First-principles data

one-shot HSE06 on r²SCAN+rVV10 orbitals and geometries gives a free-standing HfO2 slab (parent phase: polar orthorhombic Pca21, orientation: (001), cation layers: 6) (polar axis along c, 1×2 cell, F⁻ adsorption on the positive face and F-for-O substitution on the negative face, 3 of each per 52 Å² cell) (remark: not checked against measurements; includes the effect of the field from its faces' net charge; it may have no barrier to the lower form; only metastable) an excess energy normalised to surface area, averaged over both sides, taking the crystal and free HF and H2O at 0 K as zero of 0.487 J/m^2 and an excess energy over the bulk monoclinic (P21/c) polymorph and free HF and H2O molecules at 0 K of 204.6 meV per cation. HSE06 on r²SCAN+rVV10 geometries predicts that a freestanding Hf0.5Zr0.5O2 membrane with (001) faces and 8 cation layers, derived from the tetragonal P42/nmc polymorph (2 O replaced (2 F for each) per 26 Å² surface cell per side, layer-by-layer Hf/Zr ordering, indices of the 3.6 × 3.6 × 5.2 Å bulk cell) (remark: not checked against measurements; the film left that phase as it relaxed, and what it became depends on the search) has an excess energy normalised to surface area, averaged over both sides, taking the crystal and free HF and H2O at 0 K as zero of -1.207 J/m^2, an excess energy over the bulk monoclinic (P21/c) polymorph and free HF and H2O molecules at 0 K of -117.1 meV per cation, a reaction energy relative to the bare film per O replaced by 2 F, consuming HF and releasing H2O (negative if favorable) of -2.006 eV and a vacuum-level difference ΔE_vac between the two sides (absolute value) of 0.00 eV.